| crystal | symmetry | system | functional | remark | result |
|---|---|---|---|---|---|
| non-crystalline Si$_{3}$N$_{4}$ with 4.3 surface NH$_{2}$ and 4.3 surface NH per square nanometer | - | reaction N-H* + SiH3(NiPr2) → N-SiH3* + HNiPr2 (SiH3(NiPr2) = (diisopropylamino)silane), 1.16 nm² supercell, gas pressure 10 Pa | transition-state theory on HSE06-D3(BJ)//r2SCAN+rVV10 | r2SCAN+rVV10 missed its lab check on sticking probabilities; a lower path may exist; its edge-sharing tetrahedra may be unusually reactive; one patch of a glass that a learned potential made; the slab has a lower form | lg(r$_{net}$ / s⁻¹) per site, competing pathways excluded, T = 150 °C -6.5; lg(r$_{net}$ / s⁻¹) per site, competing pathways excluded, T = 250 °C -5.7; lg(r$_{net}$ / s⁻¹) per site, competing pathways excluded, T = 350 °C -5.1; lg(r$_{net}$ / s⁻¹) per site, competing pathways excluded, T = 450 °C -4.7 |
| monoclinic ZrO$_{2}$, space group P21/c, with Mg on 3.12% and Mo on 3.12% of cation sites | - | fully relaxed, single Zr$_{30}$MgMoO$_{64}$ SQS | DFT-LDA | not checked against measurements | calculated bandgap energy (counting any defect levels) 1.77 eV |
| *SiHCl → *SiCl + *H on C54-TiSi$_{2}$(111) (Si-terminated) | - | - | harmonic transition-state theory on r2SCAN+rVV10//rev-vdW-DF2 | the same calculation in rev-vdW-DF2 missed its lab check on barriers | log10 of the forward rate constant in s⁻¹ at 200 °C 6.5; log10 of the forward rate constant in s⁻¹ at 300 °C 7.6; log10 of the forward rate constant in s⁻¹ at 400 °C 8.4; log₁₀(k_−1/s⁻¹), reverse step, per site with θ = 1 for each reacting adsorbate, T = 300 °C 9.0 |
| GaN (hexagonal, P63mc) with 6.25% O occupancy on the N site (2.7×10²¹ cm⁻³) | - | periodically doped with neutral impurities, r2SCAN cell parameters from before doping | r2SCAN meta-GGA | not checked against measurements | ⟨Δa/a⟩ expected on full cell relaxation 0.407 %; stress-free strain along c 0.533 %; eigenstrain perpendicular to the c axis 0.344 %; doping-induced linear strain coefficient β (ε = βN) 1.48 Å³; calculated ΔE$_{g}$ from dopant-induced strain only -0.088 eV |
| monoclinic ZrO$_{2}$, space group P21/c, with Ga on 12.5% and Ta on 12.5% of cation sites | - | fully relaxed, single Zr$_{24}$Ga$_{4}$Ta$_{4}$O$_{64}$ SQS | r2SCAN+rVV10 | not checked against measurements | smallest of the three pseudocubic lattice parameters 5.086 Å; middle pseudocubic lattice parameter 5.117 Å; longest pseudocubic lattice constant 5.316 Å |
| Al$_{2}$Ca | Fd$\bar{3}$m | Al_Ca-V_Ca pair | DFT (PBEsol) | the same calculation in r2SCAN missed its lab check on diffusion in compounds | effective formation energy at 300 °C and exact stoichiometry 3.01 eV |
| gas-phase reaction BH3(PH3) → BH3 + PH3 | - | - | a collision-limit estimate on CCSD(T)//PBE0-D3(BJ) | not checked against measurements | log10 of the upper limit to the high-pressure-limit rate constant (s⁻¹) at 200 °C 7.4; log10 of the upper limit to the high-pressure-limit rate constant (s⁻¹) at 300 °C 9.1; log10 of the upper limit to the high-pressure-limit rate constant (s⁻¹) at 400 °C 10.3 |
| amorphous In-Ga-Zn oxide (In:Ga:Zn = 1:1:2) | - | Zn atom (bonded to 5 O at 1.99 to 2.24 Å), defect-free, quenched sample 6 | LAK on r2SCAN geometries | such values missed their lab check; a learned potential made the glass | C_Q (e²qQ/h) of ⁶⁷Zn -19.2 MHz |